Cr0.5Mn0.5As in P63/mmc, random alloy | DFT (r2SCAN) | mean sizes of spin moments in atomic spheres (Mn): 3.76 μB | mean sizes of spin moments in atomic spheres (Cr): 3.10 μB | mean sizes of spin moments in atomic spheres (As): 0.20 μB
monoclinic Nb2Se in #12, Nb–Se antisite pair, charge: 0 | DFT (r2SCAN) | energy to exchange two nearby atoms: 3.24 eV
monoclinic HfO2 in P21/c, Ba on Hf's site next to Zr on Hf's site | DFT (r2SCAN) (remark: the host may rearrange around Ba_Hf–Zr_Hf(0)) | transition level above valence band (0/-2): 0.79 eV
cubic AlCr5Se8(311) surface in #216, Se (out of 3 Se) termination above Se, Al, 2 Cr (out of 3 Cr) and Cr, from the bulk band edges | DFT (r2SCAN) | ionization potential: 5.14 eV